| formula | system | functional | remark | result |
|---|---|---|---|---|
| antipolar orthorhombic (Pbca) HfO2 with La on 6.25% of the cation sites and compensating vacancies on 1.56% of the O sites | clamped to the polar phase's (111) plane at +2% biaxial strain, in its own lowest orientation, one quasi-random Hf30La2O63 cell | r²SCAN | not checked against measurements | computed Eg (counting any defect levels) 4.65 eV |
| amorphous 2:1:3 indium-gallium-zinc oxide | O atom (bonded to 1 In, 1 Ga and 1 Zn; 3.95 Å from the defect) at interstitial H (charge -1; as a hydroxyl; nearest metals Zn at 2.5 Å, Ga at 2.7 Å, Zn at 2.7 Å, In at 2.9 Å and In at 2.9 Å) | r²SCAN | such values missed their lab check; a learned potential made the glass; it may ionize in a larger cell; metals trap two of the electrons, and in HSE06 such forms are almost never as stable as charge +1; includes a lasting rearrangement of the glass | ¹⁷O quadrupole coupling C_Q (eQV_zz/h) 4.12 MHz; electric field gradient asymmetry parameter 0.23 |
| hydroxylated monoclinic HfO2(-111), with 2.3 terminal OH and 2.3 bridging OH per nm² | band of the Hf-O stretch of OH bonded to two Hf (the lower in wavenumber of 2 such; one mode per cell) at the reacting site after the step O-HfCl3* + H2O → O-HfCl2(OH)* + HCl (earlier: HfCl4 binds at O-H and loses Cl as HCl), 1.3 nm² cell | GGA-PBEsol | such values missed their lab check in r2SCAN+rVV10; the product may have lower forms; less sure, as it couples to atoms that were held | harmonic frequency 427 1/cm |
| a-InZnO (In:Zn = 1:3) | Zn atom (neighbours O at 1.99, 2.00 and 2.02 Å; H at 1.55 Å; nearest metal Zn at 2.93 Å; 1.55 Å from the defect) at interstitial H (charge -1; as H on metal; nearest metals Zn at 1.5 Å, Zn at 1.8 Å, Zn at 2.1 Å, Zn at 2.7 Å and Zn at 3.1 Å) | r²SCAN | such values missed their lab check; a learned potential made the glass; usually not the lowest form at this charge | electric quadrupole interaction constant C_Q(⁶⁷Zn) -15.5 MHz; electric field gradient asymmetry parameter 0.64 |
| a-InGaO (In:Ga = 3:1) | In atom (bonded to 6 O; 3.01 Å from the defect) at an O vacancy with one H 2.3 Å away (charge -1; as H on metal; the missing O was bonded to 4 In; the metals nearest to the vacant site are Ga at 1.6 Å, In at 2.2 Å, In at 2.3 Å, In at 2.6 Å and In at 3.7 Å) | r²SCAN | such values missed their lab check, which had only other elements; a learned potential made the glass; it may ionize in a larger cell; metals trap two of the electrons, and in HSE06 such forms are almost never as stable as charge +1 | QCC C_Q for In-115 220 MHz; electric field gradient asymmetry parameter 0.38 |
| α-cristobalite-type SiO2(101) with a surface NH2 concentration of 4.9 × 10¹⁸ m⁻² | C atom (in CHO; bonded to H and O, and to N of the surface) of reacted CO (turned into CH2NO (with NH2 from the slab, on Si)), adsorbed at a surface density of 0.61 × 10¹⁴ per cm² | r2SCAN on r2SCAN+rVV10 geometries | one of several forms of this termination; the surface is metastable, as it has a lower form; other products may be lower | C Bader charge (ground state) 1.36 e |
| clean (11-20) face of GaN | neutral Sn atom on Ga's site, surface cell area 1.14 nm² | rev-vdW-DF2//r2SCAN+rVV10 | r2SCAN+rVV10 missed its lab check; may include the trapping of the dopant's carrier | ΔE(5→1) for segregation between atomic layers (negative if favourable) -1.76 eV; segregation energy from the fifth to the second atomic layer (negative if favourable) -0.38 eV; E_seg (atomic layer 5 → 3, negative if favorable) -0.21 eV; E_seg(5→4) (negative = favourable) 0.05 eV |
| amorphous 2:3:1 indium-gallium-zinc oxide | Ga atom (bonded to 4 O; to 5 O without the defect; 2.79 Å from the defect) at an O vacancy (charge +2; the missing O was bonded to 2 In and 1 Ga; nearest metals In at 2.1 Å, In at 2.4 Å, Ga at 2.8 Å, Ga at 3.1 Å and Zn at 3.3 Å) | LAK on r2SCAN geometries | such values missed their lab check; a learned potential made the glass; includes a lasting rearrangement of the glass | C_Q (e²qQ/h) of ⁷¹Ga 17.7 MHz |